Simulation summary

| compound | symmetry | system | functional | remark | result |
|---|---|---|---|---|---|
| diamond cubic Si | Fd-3m | N on Si's site next to Sn on Si's site, charge 0, spin 1/2, about C3v symmetry, nucleus: Si with 3 Si at 2.33 to 2.34 Å and 1 Sn at 2.54 Å, 2.54 Å from the atom with the most spin, mean of 3 alike | HSE06 hybrid DFT | - | net spin on the atom (in its Voronoi cell) 0.042 electrons; net p spin on the atom (in its PAW sphere) 0.007 electrons; net d spin on the atom (in its PAW sphere) 0.003 electrons |
| 4H-SiC | P63mc | interstitial B, 4H polytype, charge 0, spin 1/2, about Cs symmetry, nucleus: Si with 4 C at 1.86 to 1.90 Å, 4.38 Å from the atom with the most spin, mean of 2 alike | DD-PBE0 on HSE06 geometries | this charge is never the stable one | net spin on the atom (in its Voronoi cell) 0.009 electrons |
| α-quartz SiO2 | No. 154 | phosphorus–hydrogen defect pair (P_Si–H_i), charge +1, spin 1/2, about C1 symmetry, nucleus: P with 3 O at 1.51 to 1.55 Å, part of the defect and with the most spin | HSE06 hybrid DFT | this charge is never the stable one | net spin on the atom (in its Voronoi cell) 0.601 electrons; net s spin on the atom (in its PAW sphere) 0.121 electrons; net p spin on the atom (in its PAW sphere) 0.243 electrons; net d spin on the atom (in its PAW sphere) 0.042 electrons |
| monoclinic HfO2 | - | interstitial tungsten atom (W_i), charge +1, spin 1/2, about C1 symmetry, nucleus: Hf with 7 O at 2.10 to 2.26 Å and 1 W at 2.84 Å, 2.84 Å from the atom with the most spin | HSE06 hybrid DFT | - | net spin on the atom (in its Voronoi cell) 0.010 electrons; net d spin on the atom (in its PAW sphere) 0.010 electrons |